Simulation summary

[DFT (r2SCAN)] monoclinic strontium indium oxide (Sr7In3O2) [P2/m], neutral missing In atom (next to 12 Sr), supercell of 24 atoms: mean outward shift of the defect site's first shell of neighbours = 0.067 Å, largest shift of a host atom = 0.163 Å
[DFT (r2SCAN)] tetragonal intermetallic Cu4Zn3 [I4/mmm], neutral missing Cu atom (next to 8 Cu and 6 Zn), supercell of 35 atoms: mean outward shift of the defect site's first shell of neighbours = -0.070 Å, largest shift of a host atom = 0.212 Å
[DFT (r2SCAN)] orthorhombic intermetallic Ba2Au3Cu [Fmmm], neutral missing Ba atom (next to 10 Au and 2 Cu), supercell of 36 atoms: mean outward shift of the defect site's first shell of neighbours = 0.013 Å, largest shift of a host atom = 0.090 Å
[DFT (r2SCAN)] rhombohedral magnesium rhodium zinc oxide (MgRh3Zn2O8) [R-3m], neutral missing O atom (next to 1 Mg, 2 Rh and 1 Zn), supercell of 28 atoms: mean outward shift of the defect site's first shell of neighbours = 0.013 Å, largest shift of a host atom = 0.106 Å
[DFT (r2SCAN)] orthorhombic rubidium sodium arsenide (RbNa5As2) [Immm], neutral missing Rb atom, supercell of 32 atoms: mean outward shift of the defect site's first shell of neighbours = -0.087 Å, largest shift of a host atom = 0.267 Å
[DFT (r2SCAN)] Hf6VC7 [C2/m], neutral Hf vacancy (site 3 of 3), 42-atom cell: mean outward shift of the defect site's first shell of neighbours = 0.117 Å, largest shift of a host atom = 0.143 Å
[DFT (r2SCAN)] trigonal calcium copper antimonide (CaCu6Sb4) [P3], neutral missing Cu atom (10-fold site), supercell of 33 atoms: mean outward shift of the defect site's first shell of neighbours = -0.028 Å, largest shift of a host atom = 0.064 Å
[DFT (r2SCAN)] tetragonal intermetallic Ta8W [I4/mmm], neutral missing Ta atom (14-fold site), supercell of 27 atoms: mean outward shift of the defect site's first shell of neighbours = -0.026 Å, largest shift of a host atom = 0.138 Å
[DFT (r2SCAN)] Ag6Al5 [Cm], neutral Al vacancy (next to 8 Ag and 4 Al), 33-atom cell: mean outward shift of the defect site's first shell of neighbours = -0.005 Å, largest shift of a host atom = 0.065 Å
[DFT (r2SCAN)] LaIrGe [P63/mmc], neutral Ge vacancy, 24-atom cell: mean outward shift of the defect site's first shell of neighbours = 0.133 Å, largest shift of a host atom = 0.133 Å
[DFT (r2SCAN)] tetragonal lanthanum iridium cobalt arsenide (La2Ir4CoAs3) [P-4m2], neutral missing Ir atom (site 1 of 3), supercell of 30 atoms: mean outward shift of the defect site's first shell of neighbours = -0.081 Å, largest shift of a host atom = 0.099 Å
[DFT (r2SCAN)] tetragonal Al2TeSe4 [I4/m], neutral missing Al atom, supercell of 28 atoms: mean outward shift of the defect site's first shell of neighbours = 0.082 Å, largest shift of a host atom = 0.403 Å
[DFT (r2SCAN)] tetragonal yttrium titanium germanide (YTiGe) [I4/mmm], neutral Ge on the Ti site, supercell of 30 atoms: mean outward shift of the defect site's first shell of neighbours = 0.013 Å, largest shift of a host atom = 0.132 Å
[DFT (r2SCAN)] tetragonal intermetallic FeRhNi6 [P4/mmm], neutral missing Fe atom, supercell of 32 atoms: mean outward shift of the defect site's first shell of neighbours = -0.022 Å, largest shift of a host atom = 0.026 Å
[DFT (r2SCAN)] monoclinic intermetallic Fe2Pt5Pd5 [C2/m], neutral Pt on the Pd site (next to 2 Fe, 5 Pd and 5 Pt), supercell of 36 atoms: mean outward shift of the defect site's first shell of neighbours = 0.000 Å, largest shift of a host atom = 0.011 Å
[DFT (r2SCAN)] orthorhombic intermetallic TaPt [Pmma], neutral missing Ta atom (site 2 of 2), supercell of 24 atoms: mean outward shift of the defect site's first shell of neighbours = -0.034 Å, largest shift of a host atom = 0.205 Å